DFT results

1. amorphous InGaZnO4 quenched at 270 K/ps, O atom (bonded to 2 In and 1 Ga; 2.88 Å from the defect) at interstitial H (charge -1; as a hydroxyl; nearest metals In at 2.7 Å, In at 2.8 Å, Ga at 3.2 Å, In at 3.5 Å and Zn at 3.5 Å): DFT-r2SCAN (remark: such values missed their lab check; a learned potential made the glass; it may ionize in a larger cell; metals trap two of the electrons, and in HSE06 such forms are almost never as stable as charge +1) ¹⁷O quadrupole coupling C_Q (eQV_zz/h) 4.79 MHz, η (EFG) 0.69
2. amorphous In-Ga-Zn oxide (In:Ga:Zn = 2:1:1), O atom (bonded to 3 In at 2.05 to 2.18 Å), defect-free, quenched sample 2: HSE06 on r2SCAN geometries (remark: such values missed their lab check; a learned potential made the glass) ¹⁷O quadrupole coupling C_Q (eQV_zz/h) 3.72 MHz